Simulation summary

Hf2S3 (space group R3m, rhombohedral) by r2SCAN (remark: the magnetic order is undecided) → net moment 0.31 μB/atom
LiCaAs (space group Pnma, orthorhombic) by r2SCAN+rVV10 → density 3.34 g/cm³, energy above competing phases -85 meV/atom, cohesive energy 3.54 eV/atom
MgHgPO4 (space group P-1, triclinic) by r2SCAN+rVV10 → density 5.76 g/cm³, energy above competing phases 26 meV/atom, cohesive energy 4.77 eV/atom
AgCdGaTe3 (space group Cm, monoclinic) by r2SCAN with spin-orbit coupling → Rashba coefficient of the conduction edge in r2SCAN 0.85 eV Å, share of the conduction edge's spins on one axis in r2SCAN 86 %, overall share of the conduction edge's spins on one axis in r2SCAN 85 %, valley splitting of the valence edge in r2SCAN 0.000 meV
antiperovskite Ti3AlC by r2SCAN → energy of formation -0.67 eV/atom
LiMnCuGe2 (space group P4/nmm, tetragonal) by r2SCAN → root-mean-square Fermi velocity 4.11 10⁵ m/s
CuPN2 (space group I-42d) by r2SCAN with independent particles and HSE06's gap, where absorption reaches 1 per μm (remark: by direct transitions alone, 0.55 eV above the indirect gap) → photon energy at which absorption reaches 1 per μm 3.84 eV
AgGaGeSe4 (space group I-4, tetragonal) by r2SCAN → electronic permittivity by r2SCAN 7.59
SrOsRhP2 (space group P3221) by r2SCAN → calculated band gap 0.00 eV
mercury gallium selenide (space group C2/m, monoclinic) by HSE06+D3 → net moment 0.00 μB/atom
α-tin selenide (space group Pnma, orthorhombic) by r2SCAN → mean electron mass 0.20 m_e
Ge2SiTe3 (space group P3m1, trigonal) by r2SCAN → mean electron mass 0.17 m_e
NaCu2S2 (space group R-3m, rhombohedral) by r2SCAN+rVV10, for the best-conducting or the mean polarisation → energy of the lowest plasmon for the best-conducting or the mean polarisation 1.96 eV
rutile GeO2 (space group P42/mnm) by an optimally tuned hybrid (PBE-based) → tuned share of exact exchange at short range 26.6 %, spread of the Wannier function that it's tuned on 0.78 Å²
Ba3HfO5 (space group Pmm2, orthorhombic) by r2SCAN → volume 18.0 Å³/atom
KCa4(BO3)3 (space group Ama2, orthorhombic) by r2SCAN, of the electrons alone, at long wavelengths → refractive index 1.730, birefringence 0.038
SrSnN2 (space group P63/mmc, hexagonal) by r2SCAN → volume 14.3 Å³/atom
AgGaSiSe4 (space group P1, triclinic) by r2SCAN → volume 26.1 Å³/atom
YBiO2Br2 (space group R3m, rhombohedral) by r2SCAN → volume 22.6 Å³/atom
AuCrSeS (space group R3m) by r2SCAN+rVV10 → calculated band gap 0.83 eV
Ni2AlSi3 (space group P-4m2, tetragonal) by PBEsol → resistivity at 300 K of a square wire 8 nm wide 18.5 μΩ cm
AgGaTe2 (space group I-42d), element: Ag by a learned potential, harmonic, on a structure that the potential relaxed and DFT didn't → lowest optical phonon at Γ (negative if imaginary) by a learned potential 28 cm⁻¹, highest phonon at Γ without the LO shift by a learned potential 211 cm⁻¹, lowest phonon among the waves that double the cell (negative if imaginary) by a learned potential 27 cm⁻¹, most imaginary phonon (negative, or 0 if there is none) by a learned potential 0 cm⁻¹, top of the phonon spectrum by a learned potential 225 cm⁻¹, mean phonon frequency by a learned potential 120 cm⁻¹
YbRu2Si2 (space group I4/mmm) by PBEsol → net moment 0.00 μB/atom
K4Au6S5 (space group P-62c) by PBEsol → density 6.39 g/cm³